Calculated properties

- Sc3PTe (space group P-1), neutral Sc vacancy (site 3 of 3), 30-atom cell: r²SCAN+D3(BJ) DOS within ~0.4 eV of E_F 0.751 states/eV per atom
- TiCoSi4 (space group R-3m), Ge substitutional on Si (Ge_Si) (6-fold site), 1/16 substitution: DFT-r2SCAN DOS within ~0.4 eV of E_F 0.312 states/eV per atom
- Ti2PdCu2 (space group P4/nmm): DFT-PBEsol DOS within ~0.4 eV of E_F 0.585 states/eV per atom
- Nb4VRu (space group P4/mmm), Cu substitutional on Ru (Cu_Ru), 1/4 substitution: DFT-HSE06 DOS within ~0.4 eV of E_F 0.797 states/eV per atom